DFT results

TiGe2(111) [Fddd] with a Sn(110) [I4_1/amd] overlayer, fit 2 was studied in r2SCAN+rVV10, where its interface separation energy equals 1.39 J/m^2, its d_min (film–substrate) equals 2.72 Å and its work function difference (film minus the substrate) equals 0.0111 eV. Within r2SCAN+rVV10, I41/amd HfSiO4(101) on R-3m Sr3V2O8(01-15) is found to have an interface separation energy of 1.62 J/m^2, a d_min (film–substrate) of 2.07 Å and an interface dipole of -0.619 eV. Im-3m V(110) on Fm-3m Rb2SnCl6(111), fit 3 was studied in r2SCAN+rVV10 (remark: this method failed a lab check: work of separation), where its interface separation energy equals 1.94 J/m^2. Nb3Se4(10-10) [P6_3/m] with a PdTe(10-10) [P6_3/mmc] overlayer was studied in r2SCAN+rVV10, where its interface separation energy equals 1.02 J/m^2, its d_min (film–substrate) equals 2.76 Å and its work function difference (film minus the substrate) equals 1.35 eV.